DFT results

Task: estimate the Boltzmann equation in r2SCAN+rVV10 result for Ge₃Te₄ [R3̄m] (remark: without scattering by electrons; metallic, and in good metals electrons carry most of the heat; the lattice part leaves out scattering by electrons, so may be too high).
Answer: electronic part of the thermal conductivity (WF law, r2SCAN, 300 K) 10.00 W/(m·K), κ_L,max/κ_L,min at 300 K (r2SCAN, BTE) 4.32, 300 K lattice thermal conductivity (LTC) in the lowest-κ direction from r2SCAN Boltzmann transport calculations 0.56 W/(m·K) and average lattice thermal conductivity at 300 K from the Boltzmann transport equation with r2SCAN 1.80 W/(m·K)

Q: What does HSE give for SrGaN [P4/nmm] (remark: without scattering by electrons; metallic, and in good metals electrons carry most of the heat; the lattice part leaves out scattering by electrons, so may be too high)?
A: The Wiedemann–Franz estimate of the electron thermal conductivity in PBEsol at 300 K is 26.00 W/(m·K), the 300 K lattice thermal conductivity (LTC) along a from the Peierls–Boltzmann equation using HSE06 is 3.24 W/(m·K), the lattice contribution to the thermal conductivity along b at 300 K (Boltzmann transport, HSE06 hybrid functional) is 3.24 W/(m·K), the lattice thermal conductivity along the c axis at 300 K (BTE, HSE06) is 1.61 W/(m·K), the average isotopically pure lattice thermal conductivity at 300 K (BTE, HSE06) is 2.72 W/(m·K) and the lattice thermal conductivity along the most conductive direction at 300 K from the Boltzmann transport equation with HSE06 is 3.24 W/(m·K).

Q: What does HSE give for Hf₂InN [P6₃/mmc] (remark: without scattering by electrons; metallic, and in good metals electrons carry most of the heat; the lattice part leaves out scattering by electrons, so may be too high)?
A: The electronic part of the thermal conductivity (WF law, r2SCAN, 300 K) is 31.00 W/(m·K), the 300 K lattice thermal conductivity (LTC) along a from the Peierls–Boltzmann equation using HSE06 is 25.01 W/(m·K), the lattice contribution to the thermal conductivity along b at 300 K (Boltzmann transport, HSE06 hybrid functional) is 25.01 W/(m·K), the lattice thermal conductivity along the c axis at 300 K (BTE, HSE06) is 12.15 W/(m·K), the average isotopically pure lattice thermal conductivity at 300 K (BTE, HSE06) is 21.99 W/(m·K) and the lattice thermal conductivity along the most conductive direction at 300 K from the Boltzmann transport equation with HSE06 is 25.01 W/(m·K).

Q: What does Boltzmann equation in r2SCAN give for TiMoN₂ [Pmmn] (remark: without scattering by electrons; metallic, and in good metals electrons carry most of the heat; the lattice part leaves out scattering by electrons, so may be too high)?
A: The electronic part of the thermal conductivity (WF law, r2SCAN, 300 K) is 28.00 W/(m·K), the κ_L,max/κ_L,min at 300 K (r2SCAN, BTE) is 1.54, the 300 K lattice thermal conductivity (LTC) in the lowest-κ direction from r2SCAN Boltzmann transport calculations is 42.64 W/(m·K) and the lattice thermal conductivity (κ_xx + κ_yy + κ_zz)/3 at 300 K in r2SCAN is 54.23 W/(m·K).